Calculated properties

At the GW (G0W0@r2SCAN) level, Al2NP [Pmn21] (-1.5% biaxial strain in the (001) plane) shows a calculated energy band gap of 1.44 eV.